NiAgPb4 in P4/mmm / LDA / average volume per atom 24.3 Å^3/atom
Si5C in P3m1, (0001) in-plane biaxial strain of +0.8% / LDA / average volume per atom 16.5 Å^3/atom
MgAg2Al2 in C2/m, pressure: 4.5 GPa / HSE06 / average volume per atom 16.8 Å^3/atom
Sc3In3AlGaN8 in P2/m / r2SCAN / average volume per atom 11.3 Å^3/atom
TaMo2 in Cmcm / EAM (force field) / average volume per atom 16.3 Å^3/atom
As4Se3 in R-3m, at 1.5 GPa / r²SCAN+D3(BJ) / average volume per atom 21.9 Å^3/atom
ordered Al0.5In0.5O in I4mm, uniaxial strain ε = +1% along [110] / r²SCAN+D4 / average volume per atom 15.0 Å^3/atom
CaAg2La in Fm-3m / PBEsol / average volume per atom 25.2 Å^3/atom
LuScV2O8 in I-4m2 / HISS / average volume per atom 12.1 Å^3/atom
RbBrCl2 in R-3m / PET-MAD-S 1.6 (machine-learned potential) / average volume per atom 30.9 Å^3/atom
La2Ru2GeSi in P4mm, pressure: 6 GPa / r2SCAN / average volume per atom 20.4 Å^3/atom
Cs2O8IBr in I-4m2 / PET-OMat-S+D3(BJ) (machine-learned potential) / average volume per atom 21.6 Å^3/atom